Simulation summary

The (11-20) surface of CaPb2Te3 (space group P-3m1) (11.3 Å film) was studied in r2SCAN+SOC, where its conduction band minimum below the vacuum level equals 4.11 eV. Within r2SCAN+D3(BJ), the (010) surface of HfNb2TiO8 (space group Cmm2) (10.1 Å film) is found to have a conduction band minimum below the vacuum level of 3.95 eV. Within HISS, the (010) surface of BiCuO2 (space group C2/m, #12) (film thickness 5.4 Å) is found to have a conduction band minimum below the vacuum level of 3.02 eV. Within HSE06 hybrid DFT, the (11-20) surface of ordered Cd0.2Zn0.8S0.4Se0.6 (space group R3m, #160) (film thickness 6.0 Å) is found to have a conduction band minimum below the vacuum level of 3.47 eV.